| Formula | Space group | Case | Theory | Result | observed |
|---|---|---|---|---|---|
| WO3 (tungstic oxide) | Pbca, No. 61 | - | r2SCAN | length of lattice vector b 7.698 Å; length of lattice vector c 7.657 Å; density ρ 7.021 g/cm3 | WO3 (monoclinic, P21/c): density 7.2 g/cm³ |
| Ag1 Cr1 P2 Se6 | - | two-dimensional crystal, uniaxially strained in-plane by +1.2%, normal to a shortest lattice vector | HSE06 | calculated E_g 1.8 eV | - |
| C1 Nb2 Si1 | Pmmn, No. 59 | 16 GPa | PBE | density of electronic states g(E) within roughly 0.2 eV on either side of the Fermi level 0.566 states/eV per atom | - |
| In2PAs | P-4m2 | - | PBE | atomic volume 28 Å^3/atom | - |
| C4 Ge1 Si5 | R3m, No. 160 | - | rev-vdW-DF2 | density of electronic states g(E) within roughly 0.2 eV on either side of the Fermi level 0.187 states/eV per atom | - |
| Mo1 S2 Se2 W1 | - | two-dimensional crystal, ε_xx = +3.2%, other strain components zero, x ∥ shortest lattice vector | HSE06 | calculated min. direct gap 1.842 eV | - |
| Ba1 Ca1 O6 Zr2 | Pm, No. 6 | - | PBEsol | mean distance between the zirconium site and the 6 closest atoms 2.090 Å | - |
| Mo1 Se4 W1 | P-6m2, No. 187 | - | PBE+D3(BJ) | atomic volume 20 Å^3/atom | - |
| Bi1 Sb3 Se3 Te3 | - | two-dimensional crystal, strained +2.4% along both in-plane axes | GLLB-SC | reciprocal of the direction-averaged inverse hole effective mass 0.672 m₀ | - |
| Ag1 P2 Se6 W1 | C2, No. 5 | - | rev-vdW-DF2 | density of electronic states g(E) within roughly 0.2 eV on either side of the Fermi level 0.531 states/eV per atom | - |
| Ge1 O6 Sc2 Zn1 | P-6m2, No. 187 | - | r2SCAN | reciprocal of the direction-averaged inverse hole effective mass 1.073 m₀ | - |
| ReSSe | P-6m2 | - | r2SCAN+D3(BJ) | atomic volume 19 Å^3/atom | - |